{"compound": "bare Cu(110)", "system": "reaction H2O → OH* + H* (dissociative adsorption), 1.08 nm² cell", "method": "r2SCAN+rVV10", "H-O distance at the transition state (a bond that the reaction breaks) [Å]": 1.39, "lower bound on the transition state's imaginary frequency [cm-1]": 1350}